When Hf(NH)F4* → HfF4* + NH* on Hf/N-terminated HfN(100) is calculated with harmonic transition-state theory on r²SCAN+rVV10//rev-vdW-DF2 (remark: the same calculation in rev-vdW-DF2 missed its lab check on barriers), the log10 of the forward rate constant in s⁻¹ (200 °C) is -13.6, the log10 of the forward rate constant in s⁻¹ (300 °C) is -9.0, the log10 of the forward rate constant in s⁻¹ (400 °C) is -5.8 and the log10 of the backward rate constant in s⁻¹ (300 °C, per site at unit coverages) is 8.2. When a Ga atom (neighbours O at 1.80, 1.84, 1.87 and 1.88 Å; nearest metal Ga at 2.93 Å; 2.28 Å from the defect) at interstitial H (charge +1; as a hydroxyl; nearest metals Ga at 2.3 Å, Ga at 2.4 Å, Ga at 2.6 Å, Ga at 3.3 Å and Ga at 3.3 Å) in amorphous oxide of Ga and Zn in the atomic ratio 2:1 is calculated with HSE06 on r²SCAN geometries (remark: such values missed their lab check; a learned potential made the glass), the quadrupole coupling C_Q of ⁷¹Ga is -17.7 MHz and the field-gradient asymmetry η is 0.81. When Nb_Cu in a-Cu50Zr50 (mean of the per-site values) is calculated with r2SCAN (remark: not checked against measurements; a learned potential made the glass), the substitution energy (against bulk Nb and bulk Cu) is 1.16 eV. When a metal with a share of the trapped electrons at interstitial H (charge -1; with two electrons trapped on metals) in amorphous oxide of In and Zn in the atomic ratio 2:1 is calculated with r²SCAN ΔSCF (remark: not checked against measurements; a learned potential made the glass; most sites may ionize in a larger cell; some sites aren't minima in HSE06; some sites include a lasting rearrangement of the glass; most sites are probably less stable than at charge +1), the scatter (1σ) of the core-level Zn 2p binding-energy shift (over 6 sites where that is Zn) is 0.24 eV. We ran DLPNO-CCSD(T)/CBS//B3LYP-D4 plus ωB97M-V/SMD solvation on the aqueous oxidation of the Si-Si bond of SiH2(NH2)-SiH3 (a cluster model of silicon-rich nitride) by HO2⁻ (3 further explicit waters, etchant at 1 mol/L, multistep oxidation) (remark: this method missed its lab check) and found that its Gibbs energy of the product complex relative to the separated reactants (25 °C) is -539.3 kJ/mol. When a Zn atom (bonded to 5 O; to 4 O without the defect; 3.85 Å from the defect) at interstitial H (charge -1; as H on metal; nearest metals Zn at 1.6 Å, Zn at 1.6 Å, Ga at 2.7 Å, Ga at 3.0 Å and Ga at 3.4 Å) in amorphous Ga-Zn oxide (Ga:Zn = 1:1) is calculated with r2SCAN (remark: not checked against measurements; a learned potential made the glass; usually not the lowest form at this charge; includes a lasting rearrangement of the glass; without the cell's charged background, about 0.2 eV higher per unit of positive charge; with the core hole its sign may differ), the initial-state Zn 1s binding-energy shift (relative to its element's mean in the defect-free film) is 0.45 eV and the initial-state Zn 1s binding-energy shift (relative to the same atom without the defect) is 0.32 eV. We ran harmonic transition-state theory on RPBE//rev-vdW-DF2 on CH2C(O)CC(CH)O* dissociation into CH2C(O)CCO* and CH* on O-precovered Ir(211) (3.7 O/nm²) (cell cross-section 1.09 nm^2) and found that its log10 of the forward rate constant in s⁻¹ (200 °C) is 2.5, its log10 of the forward rate constant in s⁻¹ (300 °C) is 4.7, its log10 of the forward rate constant in s⁻¹ (400 °C) is 6.2 and its log10 of the backward rate constant in s⁻¹ (300 °C, per site at unit coverages) is -0.9. We ran PBEsol ΔSCF on r²SCAN+rVV10 geometries on a C atom (bonded to 3 H and C; C-C 1.53 Å) of intact adsorbed ZnEt2 on fluorinated monoclinic HfO2(001), with 7.6 bridging F per nm² (coverage 0.95 per nm²) (remark: not checked against measurements; one of several forms of this termination; the surface is metastable, as it has a lower form) and found that its core-level C 1s binding-energy shift (relative to C bonded to 3 H and C in gaseous ZnEt2) is -0.34 eV. When Mg in place of one Ta atom 0.6 Å below the N-terminated ε-TaN(10-11) surface is calculated with BEEF-vdW on rescaled rev-vdW-DF2 geometries (remark: the same calculation in rev-vdW-DF2 missed its lab check on pure metals), the substitution energy (Mg taken from solid Mg, Ta returned to solid Ta) is -0.25 eV and the segregation energy (from the like site 3.7 Å deep, negative if this site is favored) is -1.34 eV. When a defect pair of titanium on the aluminum site and hafnium on the aluminum site in wurtzite aluminum nitride (P63mc) (spin-1 center in the 0 charge state, symmetry close to C1) is calculated with DD-PBE0 on HSE06 geometries, the net spin on all the Al atoms is 0.17 electrons, the net spin on all the Hf atoms is 0.26 electrons, the net spin on all the N atoms is 0.32 electrons and the net spin on all the Ti atoms is 1.26 electrons. We ran LAK with a full core hole on r²SCAN geometries on an O atom (neighbours Ga at 1.86 Å (which has 4 O), In at 2.08 Å (5 O), In at 2.17 Å (6 O)) in non-crystalline InGaZnO4 formed by cooling at 3 kelvin per picosecond (defect-free quenched configuration #8, spectral broadening 1 eV, measured ZnO peak used as the energy calibration standard) (remark: such values missed their lab check; a learned potential made the glass) and found that its onset of the O K-edge absorption (where the cross-section reaches 0.25 Mb) is 531.90 eV, its centroid of the O K-edge absorption (over 528 to 548 eV) is 538.29 eV, its peak energy of the O K-edge absorption (1st of 2 peaks) is 533.7 eV and its peak energy of the O K-edge absorption (2nd of 2 peaks) is 537.2 eV. When the gas-phase dissociative electron attachment e⁻ + MnCp(CO)(NCMe) → MnCp(CO)⁻ + MeCN (NCMe: acetonitrile) is calculated with ωB97M-V//ωB97X-D3(BJ) (remark: not checked against measurements; a ground state's spin is unsure; spin-contaminated), the thermochemical threshold energy at 0 K is 0.04 eV. We ran ωB97X-D3(BJ) on gaseous Zr(N(CH3)2)3(HCOO) and found that its dipole moment is 0.73 D. When Mn interstitial in hydrogenated amorphous silicon carbonitride (a-SiCN:H, 39 at.% H) (in charge state +2, EF = (E_VBM + E_CBM)/2, averaged over the most favourable site per cell) is calculated with DD-PBE0 on r²SCAN geometries (remark: not checked against measurements; the glass is a bond-switching model; the glass settled further in some cells), the solution energy (against a free Mn atom) is -0.30 eV. When a freestanding 1.51-nm-diameter nanowire oriented along the [001] direction of orthorhombic TiSi2 (titanium disilicide) (Cmcm) (45 atoms per unit cell, composition Ti15Si30) is calculated with PBEsol on rescaled r²SCAN geometries (remark: this method missed its lab check on elements' work functions), the work function is 4.35 eV. We ran r2SCAN on a primary B recoil in BN (boron nitride) (h-BN structure, bonded to 3 N, 192-atom cell, 0 K, r2SCAN+rVV10 lattice parameters, PKA direction [0.82 0.18 -1 0.92] in four-index notation, 69° off-bond, 0.7 Å impact parameter on the B atom 4.3 Å ahead, individual trajectory, recoil energy 35.7 eV) (remark: not checked against measurements) and found that its potential energy over the perfect crystal's (at the trajectory's highest frame) is 27.94 eV.